Calculated properties

- cubic BaMoO₃: DFT-PBEsol electronic density of states near the Fermi level (within about 0.2 eV) 0.366 states/eV per atom
- RhB (P63/mmc): PET-OMAD-S (machine-learned potential) volume 10 Å³ per atom
- RuPt₃ (Pmmm): r²SCAN+rVV10 electronic density of states near the Fermi level (within about 0.2 eV) 1.242 states/eV per atom, average band velocity magnitude at E_F 3.566 10⁵ m/s
- HfNi4Pt (F-43m): DFT-PBEsol lowest optical-branch frequency at the BZ center (negative for an imaginary mode) 124.6 cm^-1
- Y8Ru2CoNi (P422): BLYP volume 25 Å³ per atom
- LaCoBN (P4/nmm): DFT-r2SCAN ρ_calc 7.245 g/cc, average nearest-neighbor distance ⟨d_NN⟩ 1.909 Å, length of lattice vector a 3.721 Å, unit-cell edge length c 7.373 Å, average nearest-neighbor distance at the 5-coordinate La site 2.620 Å
- SrCa₂LaNi (P4/mmm), (100) in-plane biaxial strain of -1.5%: SevenNet-l3i5 (machine-learned potential) (remark: without LO-TO splitting) highest phonon wavenumber at q = 0 (without LO–TO splitting) 202 cm^-1
- W4SiC2P (P-6m2): SCAN electronic density of states near the Fermi level (within about 0.2 eV) 0.516 states/eV per atom
- BaSrScNbO6 (Cm), -0.5% biaxial strain in the (001) plane: DFT-r2SCAN lowest optical-branch frequency at the BZ center (negative for an imaginary mode) 23.79 cm^-1, average high-frequency dielectric constant 4.636, long-wavelength index of refraction (isotropic average) 2.153
- CsNa₂LaCl₆ (R3): HISS bulk modulus K 14 GPa
- Ga2AsSb (I-42d): DFT-r2SCAN volume 26 Å³ per atom
- TiGe₃O₈ (C2/m): rigid-ion Morse (force field) volume 10 Å³ per atom
- Sr₂ScBiO₆ (R3̄): DFT-HSE06 calculated smallest direct gap 3.967 eV
- ZrCu₂Ga (Fm3̄m), -1.5% [111] uniaxial strain: HISS+SOC volume 15 Å³ per atom
- ZnInGaTe₄ (I4̄): r²SCAN+D4 (remark: doubtful) ε_s 12
- Hf₂Nb₂N₃ (I4/mmm): PBEsol+DMFT largest persistent d-electron local moment in the paramagnet 0.083 μ_B, largest instantaneous d-electron local moment 1.658 μ_B, quasiparticle mass enhancement 1/Z 1.072
- MgZnPtO₄ (Imma): SevenNet-l3i5 (machine-learned potential) G_Hill 53.32 GPa, polycrystalline Young's modulus (Hill) 142.1 GPa, VRH Poisson's ratio 0.332, longitudinal wave speed c_L in a polycrystal 5.425 km s⁻¹, transverse elastic wave velocity in the polycrystal 2.718 km s⁻¹, Debye temperature Θ_D from the average sound velocity 402.6 K
- MgMnPt₂ (Pmmm), at p = 4.5 GPa: DFT-PBEsol electronic density of states near the Fermi level (within about 0.4 eV) 0.399 states/eV per atom, Γ-point frequency of the computational cell's topmost phonon branch 324.5 cm^-1, maximum local spin moment 3.802 μ_B
- HfPtSi (F4̄3m): DFT-r2SCAN formation energy -1.1 eV per atom
- Sc₃GaAlN₅ (R3m), -1.5% [0001] uniaxial strain: DFT-r2SCAN volume 13 Å³ per atom
- Cu4SiGeS4Te2 (Cm): DFT-r2SCAN average distance from Ge to its 2 nearest neighbors 2.236 Å, average distance from Si to its 2 nearest neighbors 2.135 Å
- Hf₂CdC (R3̄m): DFT-PBEsol volume 17 Å³ per atom
- zinc-blende gallium antimonide (F4̄3m): BLYP volume 32 Å³ per atom
- Zr₃NbV₄Ge₄ (I4mm): DFT-r2SCAN (remark: without LO-TO splitting) highest phonon wavenumber at q = 0 (without LO–TO splitting) 318 cm^-1
- Zr₂AlSb₃ (P4̄m2): optB88-vdW formation energy -0.6 eV per atom
- SnSi₅ (P3m1): SCAN (remark: doubtful: the gap is so narrow that the bands may be inverted) electron effective mass 0.29 m0
- Co₂In₃ (P3̄m1): WC (remark: doubtful: it includes the strain energy of another functional's geometry) formation energy 0.0 eV per atom
- Tl₂AgIrCl₆ (P3̄m1): DFT-PBEsol Debye temperature Θ_D from the average sound velocity 104.5 K
- K₂InI₅ (C2): mBEEF volume 51 Å³ per atom
- TiWPtAl₃ (Amm2), -3% axial strain along [010] at fixed cross-section: DFT-r2SCAN calculated band gap E_g 0.0 eV
- Ru₂NiAl₃ (P4/mmm): WC volume 13 Å³ per atom
- Cu₂InBSe₄ (I4̄): DFT-PBEsol (remark: without LO-TO splitting) highest phonon wavenumber at q = 0 (without LO–TO splitting) 527 cm^-1